compound	symmetry	method	result	experiment
rhombohedral Sr₂NiSi	R3m, rhombohedral	r2SCAN+rVV10	density ρ 3.62 g/cm3; energy above the lowest-energy combination of other phases 61 meV/atom; energy of cohesion 3.76 eV per atom; DOS at the Fermi level 0.93 per eV per atom	-
FePd3Sb2	P-6m2	r2SCAN meta-GGA	density ρ 10.07 g/cm3; energy above the lowest-energy combination of other phases 194 meV/atom; energy of cohesion 3.85 eV per atom; DOS at the Fermi level 0.44 per eV per atom	-
triclinic Cu₁₁V₆O₂₆	P1̄, triclinic	r2SCAN+U	density ρ 4.78 g/cm3; energy above the lowest-energy combination of other phases 6 meV/atom	density 4.776 g/cm³ (fingerite, from X-ray cell)
monoclinic Sr₂CoPdO₄	Pc, monoclinic	r2SCAN+U	density ρ 5.91 g/cm3; energy above the lowest-energy combination of other phases 14 meV/atom	-